AgAlSe2 (space group P-4m2), -1.5% biaxial strain parallel to (001) by HSE06 → calculated lowest direct bandgap 1.903 eV; vs measured: unstrained AgAlSe2 (chalcopyrite, I-42d): band gap 2.55 eV
Ge2N2O (space group Cmc21), +3% uniaxial strain along [010] by PBEsol → static dielectric constant 7.7
Ti3Mo5 (space group C2) by HSEsol → V/N 15.2 Å³ per atom
RbGaH4 (space group F-43m) by PBEsol (remark: without LO-TO splitting) → maximum zone-center phonon frequency (no LO-TO splitting) 1783 cm^-1
AgCd2GaTe4 (space group Pmn2_1) by HISS → V/N 32.6 Å³ per atom
NbMo3 (space group P4/mmm) by TM → V/N 16.1 Å³ per atom
TiNbCoSi2 (space group I-4m2) by r2SCAN (remark: without LO-TO splitting) → maximum zone-center phonon frequency (no LO-TO splitting) 547 cm^-1
Sc2YAl2N5 (space group R3m) by SOGGA (remark: without LO-TO splitting) → maximum zone-center phonon frequency (no LO-TO splitting) 690 cm^-1